At the harmonic transition-state theory on rev-vdW-DF2 level, NH3* → NH2* + H* on Ir(211) precovered with 14.6 F/nm² (1.09 nm² cell) (remark: this method missed its lab check on clean surfaces' barriers; the layer has a lower arrangement that the search missed; the barrier may be too high, as the path starts above the reactants' lowest state; the surface itself rearranges; the layer rearranges into a higher form than its reference, and a lower one may exist) shows a log10 of the forward rate constant in s⁻¹ (200 °C) of -19.8, a log10 of the forward rate constant in s⁻¹ (300 °C) of -14.0, a log10 of the forward rate constant in s⁻¹ (400 °C) of -10.0 and a log10 of the reaction probability per collision from the gas (300 °C, if the layer doesn't block it) of -7.4.
According to harmonic transition-state theory on rev-vdW-DF2, the reaction NH3* → NH2* + H* on Mo(110) precovered with 3.6 PF3 per nm² (1.12 nm² cell) (remark: this method missed its lab check on clean surfaces' barriers) has a log10 of the forward rate constant in s⁻¹ (200 °C) of 5.2, a log10 of the forward rate constant in s⁻¹ (300 °C) of 6.5, a log10 of the forward rate constant in s⁻¹ (400 °C) of 7.4 and a log10 of the backward rate constant in s⁻¹ (300 °C, per site at unit coverages) of 0.3.
According to harmonic transition-state theory on RPBE//rev-vdW-DF2, the reaction Ru(acac)2(CO)2* → Ru(acac)2(CO)* + CO* on Ru(0001) precovered with 5.0 CH3 per nm² (1.59 nm² cell, acac: acetylacetonate) (remark: may be too fast, as any rise to the separated fragments isn't counted; the reactant is unbound in this method, so this means little) has a log10 of the forward rate constant in s⁻¹ (200 °C) of 10.0, a log10 of the forward rate constant in s⁻¹ (300 °C) of 10.5 and a log10 of the forward rate constant in s⁻¹ (400 °C) of 10.8.
At the harmonic transition-state theory on RPBE//rev-vdW-DF2 level, transfer of one H atom from adsorbed cyclo[C(CHCH3)CHCHCHCH] to the surface, giving cyclo[C(CHCH2)CHCHCHCH]*, on the aluminum-terminated (10-11) facet of Ni2Al3 shows a log10 of the forward rate constant in s⁻¹ (200 °C) of 1.1, a log10 of the forward rate constant in s⁻¹ (300 °C) of 3.2, a log10 of the forward rate constant in s⁻¹ (400 °C) of 4.7, a log10 of the backward rate constant in s⁻¹ (300 °C, per site at unit coverages) of 1.9 and a log10 of the reaction probability per collision from the gas (300 °C) of -1.8.
At the harmonic transition-state theory on optB88-vdW//rev-vdW-DF2 level, the reaction Rh(MeCp)* → Rh* + (MeCp)* on Rh(211) (remark: the same calculation in rev-vdW-DF2 missed its lab check on barriers; an adsorbate's ring lies on the surface, and has nearly left its metal) shows a log10 of the forward rate constant in s⁻¹ (200 °C) of 7.5, a log10 of the forward rate constant in s⁻¹ (300 °C) of 8.3 and a log10 of the forward rate constant in s⁻¹ (400 °C) of 9.0.
At the harmonic transition-state theory on optB88-vdW//rev-vdW-DF2 level, the transfer of SiH from adsorbed cyclo[C(CH2CH3)(SiH)CHCHCHCH] to the (Co,Si)-terminated (110) face of CoSi2 to leave an adsorbed EtCp ligand (remark: the same calculation in rev-vdW-DF2 missed its lab check on barriers) shows a log10 of the forward rate constant in s⁻¹ (200 °C) of 6.2, a log10 of the forward rate constant in s⁻¹ (300 °C) of 7.5, a log10 of the forward rate constant in s⁻¹ (400 °C) of 8.5 and a log10 of the backward rate constant in s⁻¹ (300 °C, per site at unit coverages) of 4.7.
According to harmonic transition-state theory on RPBE//rev-vdW-DF2, the dissociation of adsorbed CH2 into adsorbed CH and H on the Al/Ru-terminated RuAl(110) surface has a log10 of the forward rate constant in s⁻¹ (200 °C) of 11.5, a log10 of the forward rate constant in s⁻¹ (300 °C) of 11.7, a log10 of the forward rate constant in s⁻¹ (400 °C) of 12.0 and a log10 of the backward rate constant in s⁻¹ (300 °C, per site at unit coverages) of 5.6.